r2SCAN meta-GGA gives a (101) slab of LaCoNiAs2 in P4/nmm (spin polarization neglected) an E_vac − EF of 2.87 eV.

r2SCAN meta-GGA gives a (10-10) slab of Fe6Ge2Si in P-62m an E_vac − EF of 4.62 eV.